Simulation summary

| crystal | symmetry | method | result |
|---|---|---|---|
| Ti<sub>3</sub>SnH | Pm-3m, cubic | DFT (r2SCAN) | ħω_p 2.13 eV; r.m.s. Fermi speed 1.65 ×10⁵ m/s; λ × ρ<sub>0</sub> 20.3 ×10⁻¹⁶ Ω m² |
| V2Ni5Pt2 | P-1 | DFT (r2SCAN) | ħω_p 2.19 eV; r.m.s. Fermi speed 1.58 ×10⁵ m/s; λ × ρ<sub>0</sub> 18.0 ×10⁻¹⁶ Ω m²; minimum plasma energy ħω_p 2.05 eV; maximum Drude plasma frequency 2.31 eV; ρλ product along the best axis 16.2 ×10⁻¹⁶ Ω m² |
| BaSrRhCu | R3m, rhombohedral | r2SCAN+rVV10 | ħω_p 2.04 eV; r.m.s. Fermi speed 3.61 ×10⁵ m/s; λ × ρ<sub>0</sub> 49.1 ×10⁻¹⁶ Ω m²; minimum plasma energy ħω_p 1.83 eV; maximum Drude plasma frequency 2.40 eV; ρλ product along the best axis 40.9 ×10⁻¹⁶ Ω m² |
| V2PdPt | Cmmm | DFT (r2SCAN) | ħω_p 4.13 eV; r.m.s. Fermi speed 3.17 ×10⁵ m/s; λ × ρ<sub>0</sub> 10.1 ×10⁻¹⁶ Ω m²; minimum plasma energy ħω_p 3.44 eV; maximum Drude plasma frequency 4.96 eV; ρλ product along the best axis 7.81 ×10⁻¹⁶ Ω m² |
| half-Heusler TiIrSn | - | DFT (r2SCAN) | ħω_p 3.07 eV; r.m.s. Fermi speed 2.86 ×10⁵ m/s; λ × ρ<sub>0</sub> 17.2 ×10⁻¹⁶ Ω m²; spin polarisation of the current -94 % |
| Pd<sub>8</sub>Sn<sub>2</sub>Sb | C2/m, monoclinic | DFT (r2SCAN) | ħω_p 5.14 eV; r.m.s. Fermi speed 6.55 ×10⁵ m/s; λ × ρ<sub>0</sub> 13.0 ×10⁻¹⁶ Ω m²; minimum plasma energy ħω_p 4.53 eV; maximum Drude plasma frequency 5.61 eV; ρλ product along the best axis 11.3 ×10⁻¹⁶ Ω m² |
| Ti<sub>2</sub>PtN | R-3m, rhombohedral | DFT (r2SCAN) | ħω_p 4.36 eV; r.m.s. Fermi speed 4.17 ×10⁵ m/s; λ × ρ<sub>0</sub> 11.7 ×10⁻¹⁶ Ω m²; minimum plasma energy ħω_p 2.25 eV; maximum Drude plasma frequency 5.09 eV; ρλ product along the best axis 8.68 ×10⁻¹⁶ Ω m² |
| BaAu<sub>2</sub>Bi<sub>4</sub> | P4<sub>2</sub>/mnm, tetragonal | r2SCAN+rVV10 | ħω_p 3.35 eV; r.m.s. Fermi speed 5.20 ×10⁵ m/s; λ × ρ<sub>0</sub> 25.2 ×10⁻¹⁶ Ω m²; minimum plasma energy ħω_p 3.14 eV; maximum Drude plasma frequency 3.45 eV; ρλ product along the best axis 23.2 ×10⁻¹⁶ Ω m² |
| CrFe<sub>2</sub>AlB<sub>4</sub> | Pmmm, orthorhombic | DFT (r2SCAN) | ħω_p 2.31 eV; r.m.s. Fermi speed 2.40 ×10⁵ m/s; λ × ρ<sub>0</sub> 23.9 ×10⁻¹⁶ Ω m²; minimum plasma energy ħω_p 1.84 eV; maximum Drude plasma frequency 2.58 eV; ρλ product along the best axis 18.8 ×10⁻¹⁶ Ω m² |
| V<sub>4</sub>MnSi<sub>3</sub> | I4/mcm, tetragonal | DFT (r2SCAN) | ħω_p 1.40 eV; r.m.s. Fermi speed 1.31 ×10⁵ m/s; λ × ρ<sub>0</sub> 35.8 ×10⁻¹⁶ Ω m²; minimum plasma energy ħω_p 1.35 eV; maximum Drude plasma frequency 1.43 eV; ρλ product along the best axis 33.8 ×10⁻¹⁶ Ω m² |
| Ca<sub>2</sub>ZnSn<sub>2</sub> | C2/m, monoclinic | DFT (r2SCAN) | ħω_p 1.74 eV; r.m.s. Fermi speed 3.80 ×10⁵ m/s; λ × ρ<sub>0</sub> 70.8 ×10⁻¹⁶ Ω m²; minimum plasma energy ħω_p 1.42 eV; maximum Drude plasma frequency 2.05 eV; ρλ product along the best axis 53.6 ×10⁻¹⁶ Ω m² |
| Cu<sub>2</sub>TiGa | Fm-3m, cubic | DFT (r2SCAN) | ħω_p 4.88 eV; r.m.s. Fermi speed 5.56 ×10⁵ m/s; λ × ρ<sub>0</sub> 11.5 ×10⁻¹⁶ Ω m² |
| Rb<sub>4</sub>LiMn<sub>3</sub>Br<sub>12</sub> | Im-3m, cubic | r2SCAN+U+rVV10 | ħω_p 1.23 eV; r.m.s. Fermi speed 2.73 ×10⁵ m/s; λ × ρ<sub>0</sub> 95.4 ×10⁻¹⁶ Ω m²; spin polarisation of the current 100 % |
| MgNiSn<sub>2</sub> | Cmmm, orthorhombic | DFT (r2SCAN) | ħω_p 4.90 eV; r.m.s. Fermi speed 7.89 ×10⁵ m/s; λ × ρ<sub>0</sub> 16.9 ×10⁻¹⁶ Ω m²; minimum plasma energy ħω_p 3.70 eV; maximum Drude plasma frequency 5.53 eV; ρλ product along the best axis 12.7 ×10⁻¹⁶ Ω m² |
| La<sub>3</sub>Pd<sub>4</sub>Sn<sub>4</sub> | Immm, orthorhombic | DFT (r2SCAN) | ħω_p 2.86 eV; r.m.s. Fermi speed 3.41 ×10⁵ m/s; λ × ρ<sub>0</sub> 22.6 ×10⁻¹⁶ Ω m²; minimum plasma energy ħω_p 2.52 eV; maximum Drude plasma frequency 3.28 eV; ρλ product along the best axis 17.5 ×10⁻¹⁶ Ω m² |
| BaBi<sub>4</sub>O<sub>6</sub>Br<sub>2</sub> | I4/mmm, tetragonal | r2SCAN+rVV10 | ħω_p 1.00 eV; r.m.s. Fermi speed 2.58 ×10⁵ m/s; λ × ρ<sub>0</sub> 176 ×10⁻¹⁶ Ω m²; minimum plasma energy ħω_p 0.11 eV; maximum Drude plasma frequency 1.22 eV; ρλ product along the best axis 118 ×10⁻¹⁶ Ω m² |
| La<sub>2</sub>AuGa<sub>3</sub> | Fmmm, orthorhombic | DFT (r2SCAN) | ħω_p 2.88 eV; r.m.s. Fermi speed 3.35 ×10⁵ m/s; λ × ρ<sub>0</sub> 23.1 ×10⁻¹⁶ Ω m²; minimum plasma energy ħω_p 2.66 eV; maximum Drude plasma frequency 3.14 eV; ρλ product along the best axis 17.0 ×10⁻¹⁶ Ω m² |
| CoNb<sub>4</sub>S<sub>8</sub> | P6<sub>3</sub>/mmc, hexagonal | DFT (r2SCAN) | ħω_p 1.53 eV; r.m.s. Fermi speed 2.24 ×10⁵ m/s; λ × ρ<sub>0</sub> 49.9 ×10⁻¹⁶ Ω m²; minimum plasma energy ħω_p 0.91 eV; maximum Drude plasma frequency 1.76 eV; ρλ product along the best axis 38.5 ×10⁻¹⁶ Ω m² |
| CaHfCu<sub>2</sub> | P4/mmm, tetragonal | DFT (r2SCAN) | ħω_p 4.20 eV; r.m.s. Fermi speed 4.61 ×10⁵ m/s; λ × ρ<sub>0</sub> 13.6 ×10⁻¹⁶ Ω m²; minimum plasma energy ħω_p 2.35 eV; maximum Drude plasma frequency 4.86 eV; ρλ product along the best axis 10.4 ×10⁻¹⁶ Ω m² |
| IrPt<sub>3</sub>Ge<sub>4</sub> | Pm, monoclinic | DFT (r2SCAN) | ħω_p 3.39 eV; r.m.s. Fermi speed 5.09 ×10⁵ m/s; λ × ρ<sub>0</sub> 24.2 ×10⁻¹⁶ Ω m²; minimum plasma energy ħω_p 2.88 eV; maximum Drude plasma frequency 4.13 eV; ρλ product along the best axis 18.5 ×10⁻¹⁶ Ω m² |
| CaPdSn | Pnma, orthorhombic | DFT (r2SCAN) | ħω_p 3.86 eV; r.m.s. Fermi speed 5.99 ×10⁵ m/s; λ × ρ<sub>0</sub> 21.0 ×10⁻¹⁶ Ω m²; minimum plasma energy ħω_p 3.24 eV; maximum Drude plasma frequency 4.16 eV; ρλ product along the best axis 17.6 ×10⁻¹⁶ Ω m² |
| TiNiGe | Pnma, orthorhombic | DFT (r2SCAN) | ħω_p 0.96 eV; r.m.s. Fermi speed 2.22 ×10⁵ m/s; λ × ρ<sub>0</sub> 123 ×10⁻¹⁶ Ω m²; minimum plasma energy ħω_p 0.72 eV; maximum Drude plasma frequency 1.18 eV; ρλ product along the best axis 83.4 ×10⁻¹⁶ Ω m² |
| Sc<sub>2</sub>HfIr<sub>3</sub>Ge<sub>3</sub> | Amm2, orthorhombic | DFT (r2SCAN) | ħω_p 3.98 eV; r.m.s. Fermi speed 5.09 ×10⁵ m/s; λ × ρ<sub>0</sub> 17.8 ×10⁻¹⁶ Ω m²; minimum plasma energy ħω_p 1.85 eV; maximum Drude plasma frequency 6.35 eV; ρλ product along the best axis 7.90 ×10⁻¹⁶ Ω m² |
| Ba<sub>8</sub>Rh<sub>2</sub>Ag | C2/m, monoclinic | DFT (r2SCAN) | ħω_p 1.68 eV; r.m.s. Fermi speed 2.69 ×10⁵ m/s; λ × ρ<sub>0</sub> 49.9 ×10⁻¹⁶ Ω m²; minimum plasma energy ħω_p 1.29 eV; maximum Drude plasma frequency 2.07 eV; ρλ product along the best axis 31.9 ×10⁻¹⁶ Ω m² |